First-principles data

Q: What does vdW-DF-cx give for a neutral cesium-site vacancy (VCs) in Cs₂TeCl₄Br₂ (I4/mmm) (36-atom cell, from the pure elements) (remark: doubtful: it includes the strain energy of another functional's geometry)?
A: The E_form is 6.1 eV.